First-principles data

cubic FeRh(110) grown on cubic Y2C3(110); r2SCAN+rVV10; work of separation: 2.55 J/m²; shortest distance across: 2.13 Å; contact potential: 1.99 eV
CuPd(110)/Ta-terminated TaN(0001) (ε-TaN structure); r2SCAN+rVV10; work of separation: 5.13 J/m²; work of adhesion (at most twice the metal's surface energy): 3.90 J/m²; contact angle: 0 degrees; spacing: 1.95 Å
P-3m1 Hf2N2S(0001) on P-3m1 CaZn2P2(0001); r2SCAN+rVV10; work of separation: 0.60 J/m²; shortest distance across: 2.39 Å; interface dipole: 0.34 eV
orthorhombic Ca2SnO4(010) grown on hexagonal GaN(0001)A; r2SCAN+rVV10; work of separation: 2.72 J/m²; shortest distance across: 1.88 Å; interface dipole: -1.07 eV
tetragonal CoPt(101) grown on orthorhombic KO(110); r2SCAN+rVV10 (remark: this method failed a lab check: work of separation); work of separation: 0.96 J/m²
tetragonal LaSF(001) grown on tetragonal Sr3Ti2O7(001); r2SCAN+rVV10; work of separation: 0.82 J/m²; shortest distance across: 2.88 Å; interface dipole: 1.59 eV
tetragonal CaHI(001) grown on orthorhombic Au2O3(110); r2SCAN+rVV10; work of separation: 0.85 J/m²; shortest distance across: 2.30 Å; interface dipole: -0.08 eV
Pm-3m PdCu3(110) on Pm-3m ScPt(110); r2SCAN+rVV10; work of separation: 3.18 J/m²; shortest distance across: 2.53 Å; contact potential: 0.80 eV
cubic TiW(110) [bcc (110)] grown on tetragonal Zr5Te4(100); r2SCAN+rVV10; work of separation: 1.74 J/m²; shortest distance across: 2.62 Å; contact potential: 1.17 eV
cubic BaSe(100) grown on cubic Rb2S(111); r2SCAN+rVV10; work of separation: 0.34 J/m²; shortest distance across: 3.27 Å; interface dipole: 1.54 eV
cubic Co2MnSn(110) grown on cubic La2Hf2O7(110); r2SCAN+rVV10 (remark: this method failed a lab check: work of separation); work of separation: 0.80 J/m²
orthorhombic TaB(010) grown on orthorhombic GeAsSe(001); r2SCAN+rVV10 (remark: this method failed a lab check: work of separation); work of separation: 2.99 J/m²